Li2FeBr4 in Cmmm, Cr-on-Fe substitution (Cr_Fe), 1 in every 4 substituted; HISS; net magnetic moment of the simulation cell (spin only) 16 Bohr magnetons; maximum local spin moment 3.740 Bohr magnetons
orthorhombic Cu2ZnSiS4, Ta-on-Zn substitution (Ta_Zn), 1 in every 4 substituted; LDA; net magnetic moment of the simulation cell (spin only) 0.937 Bohr magnetons; maximum local spin moment 0.509 Bohr magnetons
AgC4N3 in Ima2, Rh substituting for Ag, 16.7% Rh; HLE16; net magnetic moment of the simulation cell (spin only) 2 Bohr magnetons; maximum local spin moment 1.668 Bohr magnetons
L12 Ni3Al, Pb-on-Ni substitution (Pb_Ni), doped with 8.33% lead; r2SCAN; net magnetic moment of the simulation cell (spin only) 0.000 Bohr magnetons; maximum local spin moment 0.000 Bohr magnetons
Na2LiRhH6 in Fm-3m, neutral Na vacancy (V_Na), 40-atom supercell; WC; net magnetic moment of the simulation cell (spin only) 1 Bohr magnetons; maximum local spin moment 0.139 Bohr magnetons
CsRbCd2Sb2 in P-3m1, Ge-on-Sb substitution (Ge_Sb), 1 in every 8 substituted; PBEsol (remark: doubtful); net magnetic moment of the simulation cell (spin only) 0.439 Bohr magnetons; maximum local spin moment 0.115 Bohr magnetons
1T-PtS2 in P-3m1, vanadium-on-Pt substitution, doped with 11.1% vanadium; rVV10 (remark: doubtful: the moment doesn't fit the electron count, so bands are partly filled on this k-mesh); net magnetic moment of the simulation cell (spin only) 1.168 Bohr magnetons; maximum local spin moment 1.327 Bohr magnetons
LiNbO3-type ZnTiO3 in R3c, Cu substituting for Zn, 1 in 8; PBEsol; net magnetic moment of the simulation cell (spin only) 1 Bohr magnetons; maximum local spin moment 0.591 Bohr magnetons
BaSi2 in P4332, Cr substituting for Si, 1 in 16; TM (remark: doubtful); net magnetic moment of the simulation cell (spin only) 4.041 Bohr magnetons
MgLa2MnO6 in R-3, Ca-on-Mg substitution (Ca_Mg), 1 in every 4 substituted; r2SCAN+rVV10; net magnetic moment of the simulation cell (spin only) 12 Bohr magnetons; maximum local spin moment 2.583 Bohr magnetons
LiH2N, neutral Li vacancy (V_Li) in a sheet, 48-atom supercell; LAK (remark: doubtful); net magnetic moment of the simulation cell (spin only) 1 Bohr magnetons
VIn2AlO6 in R3, Mn substituting for V, 1 in 4; EV93; net magnetic moment of the simulation cell (spin only) 10.01 Bohr magnetons; maximum local spin moment 4.244 Bohr magnetons
VAl2Cl8 in C2/c, neutral He interstitial, 44-atom cell; rVV10; net magnetic moment of the simulation cell (spin only) 12 Bohr magnetons; maximum local spin moment 2.549 Bohr magnetons
InNbO4 in P2/c, Ag substituting for In, 25% Ag; r2SCAN (remark: doubtful: the cells may be in different spin or electronic states, so their differences needn't come from the stated change); net magnetic moment of the simulation cell (spin only) 2 Bohr magnetons
B2 ScCo, W-on-Sc substitution (W_Sc), 1 in every 16 substituted; AM05 (remark: doubtful: the moment doesn't fit the electron count, so bands are partly filled on this k-mesh); net magnetic moment of the simulation cell (spin only) 3.519 Bohr magnetons; maximum local spin moment 0.368 Bohr magnetons
CdGeTeO6 in P312, N-on-O substitution (N_O), 1 in every 18 substituted; PBEsol; net magnetic moment of the simulation cell (spin only) 1 Bohr magnetons; maximum local spin moment 0.677 Bohr magnetons
wurtzite beryllium monoxide, silver incorporated on the beryllium sublattice, 1 in 18; r2SCAN; net magnetic moment of the simulation cell (spin only) 1 Bohr magnetons; maximum local spin moment 0.373 Bohr magnetons
CsNaPbF6 in P312, neutral interstitial H atom (H_i), 27-atom supercell; PBEsol; net magnetic moment of the simulation cell (spin only) 1 Bohr magnetons; maximum local spin moment 0.175 Bohr magnetons
CsKCdPb in Ama2, Ga-on-Pb substitution (Ga_Pb), 1 in every 8 substituted; r2SCAN; net magnetic moment of the simulation cell (spin only) 1 Bohr magnetons; maximum local spin moment 0.154 Bohr magnetons
Cs2TlCl5 in I4mm, neutral Cs vacancy, 32-atom cell; PBEsol; net magnetic moment of the simulation cell (spin only) 0.952 Bohr magnetons; maximum local spin moment 0.063 Bohr magnetons
SrPdF6 in R-3, S-on-F substitution (S_F), 1 in every 24 substituted; r2SCAN; net magnetic moment of the simulation cell (spin only) 1 Bohr magnetons; maximum local spin moment 0.559 Bohr magnetons
InAl5As5Sb in Cm, neutral Al vacancy (site 4 of 5), 36-atom cell; TASK (remark: doubtful); net magnetic moment of the simulation cell (spin only) 0.498 Bohr magnetons; maximum local spin moment 0.102 Bohr magnetons
orthorhombic InS in Pnnm, Re-on-In substitution (Re_In), 1 in every 16 substituted; r2SCAN; net magnetic moment of the simulation cell (spin only) 1.986 Bohr magnetons; maximum local spin moment 1.581 Bohr magnetons
Mg2CrMn3S8 in R-3m, neutral antisite Cr on the Mg sublattice (Cr_Mg), 28-atom supercell; HISS; net magnetic moment of the simulation cell (spin only) 34 Bohr magnetons; maximum local spin moment 4.050 Bohr magnetons
SrGa2B2O7 in Cmcm, neutral Ga vacancy (V_Ga), 48-atom supercell; MS1; net magnetic moment of the simulation cell (spin only) 3 Bohr magnetons; maximum local spin moment 0.713 Bohr magnetons
Cs4HBr3 in Cmmm, Te substituting for Br (site 1 of 2), 5.56% Te; SOGGA; net magnetic moment of the simulation cell (spin only) 1.002 Bohr magnetons; maximum local spin moment 0.350 Bohr magnetons
ZrO2 in P42/nmc, Ir substituting for Zr, 1 in 16; r2SCAN+rVV10; net magnetic moment of the simulation cell (spin only) 1 Bohr magnetons; maximum local spin moment 0.569 Bohr magnetons
LaTlI, neutral La vacancy in a sheet, 24-atom cell; r2SCAN+D3(BJ)-ATM (remark: doubtful); net magnetic moment of the simulation cell (spin only) 1 Bohr magnetons; maximum local spin moment 0.121 Bohr magnetons
Lu2Si2O7 in P21/m, P-on-O substitution (P_O) (site 5 of 5), 1 in every 28 substituted; PBEsol; net magnetic moment of the simulation cell (spin only) 1 Bohr magnetons; maximum local spin moment 0.333 Bohr magnetons
CsSnGaF6 in P1, neutral F vacancy (V_F) (site 1 of 6), 27-atom supercell; r2SCAN; net magnetic moment of the simulation cell (spin only) 1 Bohr magnetons
BaBe2ZnB2O6F2 in P-3, N substituting for O, 16.7% N; r2SCAN+D3(BJ)-ATM; net magnetic moment of the simulation cell (spin only) 1 Bohr magnetons; maximum local spin moment 0.500 Bohr magnetons
Ba3NiO4 in R-3c, Cl-on-O substitution (Cl_O) (next to 6 Ba), 1 in every 16 substituted; r2SCAN; net magnetic moment of the simulation cell (spin only) 7 Bohr magnetons